Calculated properties

## (0 0 1) CaLaSe2 surface [I4_1/amd, tetragonal], 17.8 Å thick film
HSE06 results
theoretical Eg: 0.00 eV